SrVSbO6 [#8] was studied in PET-OMAD-S+D3(BJ) (machine-learned potential) (remark: doubtful: the cell and its end members may not have kept one structure), where its ΔH_mix relative to SrV2O6 (C2/m) and SrSb2O6 (C2/m) equals 36.06 meV/atom.